{"formula": "SeTe3W2", "sg": "P3m1, #156", "case": "point defect Sb_Te (site 2 of 3), sublattice concentration 1/12", "xc": "r²SCAN+rVV10", "remark": "doubtful: it includes the strain energy of another functional's geometry", "ΔE_sub [eV]": 1.18}
{"formula": "alpha-quartz BeF2", "sg": "P3_121, #152", "case": "(0001) face, t_film = 12.2 Å", "xc": "PW91", "IP [eV]": 9.74}
{"formula": "Pb2S3Sn", "sg": "P-3m1, #164", "case": "neutral point defect V_S (next to 6 Pb), calculated in a cell of 24 atoms", "xc": "DFT (PBE)", "calculated largest E_g near the Fermi energy [eV]": 0.258, "calculated energy of the lowest unoccupied state relative to the highest occupied state [eV]": 0.000}
{"formula": "HgTe2Zn", "sg": "R3m, #160", "case": "(11-20) face, t_film = 11.3 Å", "xc": "Stillinger-Weber (force field)", "surface energy [J m⁻²]": 0.54}
{"formula": "Se4SnTi", "sg": "C2/m, #12", "case": "2D sheet, layer count 1", "xc": "rev-vdW-DF2", "work function φ [eV]": 5.99}
{"formula": "GaInSe2", "sg": "R3m, #160", "case": "neutral point defect V_Se (next to 3 In), biaxial ε_∥ = -1.6%, (0001) plane in the ordered lattice's basis, cell size 28 atoms", "xc": "PBE+D3(BJ)", "average outward movement of the atoms coordinating the defect site [Å]": -0.316, "maximum host-atom displacement [Å]": 0.373}
{"formula": "O5Ta2", "sg": "Pmmn, #59", "measured": "O5Ta2 (phase not stated): band gap 3.9 eV", "xc": "HSE06@PBE", "calculated E_gap [eV]": 4.08}
{"formula": "Mn2O6SnTi", "sg": "R3, #146", "xc": "DFT (PBE)", "maximum site-projected spin moment [Bohr magnetons]": 4.050}
{"formula": "Co", "case": "(111) film, about 8 Å thick", "xc": "PW91", "electronic DOS in a window of about ±0.2 eV centered on the Fermi energy [states/eV per atom]": 0.758, "degree of spin polarisation around E_F [%]": -60.46, "maximum site-projected spin moment [Bohr magnetons]": 1.749}
{"formula": "W2S3Se", "sg": "Pm", "case": "sheet, 2 layers", "xc": "HSE06@PBE", "calculated lowest direct band-gap energy E_dir [eV]": 2.180}
{"formula": "HgLi3", "sg": "Fm-3m", "xc": "r2SCAN meta-GGA", "calculated E_gap [eV]": 0.00}
{"formula": "zinc-blende AlSb", "case": "(110) face, t_film = 6.5 Å", "xc": "DFT (PBEsol)", "surface energy [J m⁻²]": 0.66}
{"formula": "Fe3Co2", "sg": "Fmmm", "case": "(010) surface, 7.9 Å film", "xc": "DFT (PBEsol)", "electronic DOS in a window of about ±0.2 eV centered on the Fermi energy [states/eV per atom]": 1.143, "degree of spin polarisation around E_F [%]": -52.04, "maximum site-projected spin moment [Bohr magnetons]": 2.681}
{"formula": "AlGaN2", "sg": "P4/mmm, #123", "case": "(110) face, t_film = 12.4 Å", "xc": "r²SCAN+SOC", "calculated lowest direct band-gap energy E_dir [eV]": 2.170}
{"formula": "GaInSSe", "sg": "Cm, #8", "case": "2D sheet, 2-layer-thick film", "xc": "vdW-DF2", "remark": "doubtful", "electron affinity χ [eV]": 4.57}
{"formula": "Cs4Sb3P3", "sg": "Cm", "xc": "DFT (PBE)", "heat of formation [eV/atom]": -0.41}